HISS + transition-state theory with a kT/h prefactor run on SiO2/Si(001) (model 3), Si dangling bond (backed by three Si, a model of the Pb1 centre) near the interface, 1.0 Å into the Si from interface 1, total charge -1, reaction: Si-H → bare Si + H in a nearby bond (remark: one path at one site in one model; the bonds that change differ from those named; the same calculation in HSE06 missed its lab check) finished: log10 of the ZPE-corrected reverse rate constant in s⁻¹ at 125 °C = 10.8, log10 of the ZPE-corrected reverse rate constant in s⁻¹ at 400 °C = 11.9